ZrGeO<sub>4</sub> (R-3m); MACE-MPA-0 (machine-learned potential) (remark: doubtful: it relaxed to a cell whose proportions differ from the given one's by over 8%); ΔH<sub>f</sub> -2.31 eV atom⁻¹